Mg2Ga2Al3 (space group #12), Si_Ga defect, on 1 of 8 sublattice sites by MS-PBEl (remark: doubtful: it includes the strain energy of another functional's geometry) → substitution energy 0.38 eV
Ca4Ag4Te4I3Cl (space group #8) by r2SCAN+D3(BJ) → volume 31.3 Å³/atom
TaSiC2 (space group Cm) by PET-OMat-S (machine-learned potential) → formation energy 0.03 eV/atom
WMoS3Se (space group P-1), Ta substituting for Mo, 1 in 4 by rVV10 (remark: doubtful: it relaxed to a cell whose proportions differ from the given one's by over 8%) → calculated widest gap near the Fermi level 0.455 eV, calculated gap between filled and empty levels 0.000 eV
B4CO4 (space group #82), (110) surface, 4.0 Å thin film by HSE06 → mean distance to the nearest neighbour 1.370 Å, distance between the film's outermost nuclei 3.288 Å, shortest distance between two atoms 1.332 Å
IrPt (space group #129), Cu_Ir defect, on 1 of 16 sublattice sites by r2SCAN → substitution energy -0.02 eV
LaPt2Zn4 (space group #136), (001) surface, 10.5 Å thin film by PET-OMat-S (machine-learned potential) → surface energy 1.04 J/m2
NaLiMgCoF6 (space group R3) by PBEsol → calculated band gap 0.49 eV
PdAuIn (space group R-3m), (11-20) surface, 6.6 Å film by r2SCAN → work function 4.51 eV
LaCuIn2, (001) film, about 11 Å thick (on the ordered crystal's own axes), with Al for the outermost In by r2SCAN → calculated band gap 0.00 eV
CaCuAs (space group I41md), (110) surface, 4.3 Å film by PBEsol → surface energy 0.92 J/m2
VMoC (space group #156), Vac_Mo^× defect, 27-atom simulation cell by HSE06 → density of states within about 0.4 eV of the Fermi level 0.371 states/eV per atom